DFT results

At the MACE-MPA-0+D3(BJ) (machine-learned potential) level, HfZrS3Se in P3m1 (biaxially strained by +2.4% in the (0001) plane) shows a V/N of 23.3 Å3/atom.
At the RPBE level, a 2D sheet of GeSe (+1.5% in-plane biaxial strain) (remark: doubtful: it relaxed to a cell whose proportions differ from the given one's by over 8%) shows a strain energy of 2.682 meV atom⁻¹ and a mean in-plane 2D stress (positive = tensile) of 0.522 N/m.
At the PBE level, alpha-Bi2Pd in C2/m (started as P-1) (remark: doubtful: it includes the strain energy of another functional's geometry) shows a ΔEf of -0.21 eV atom⁻¹.
At the rev-vdW-DF2 level, 2H-PbI2 shows a unit cell dimension a of 4.572 angstrom, a unit-cell edge length c of 7.025 angstrom, a ρ_calc of 6.021 g cm⁻³ and a mean nearest-neighbor separation of 3.250 angstrom. Measurements on PbI2 (P-3m1) find a = 4.556, c = 6.983 Å (hexagonal, powder, 298 K, X-ray diffraction) and a density of 6.2 g/cm³ (300 K).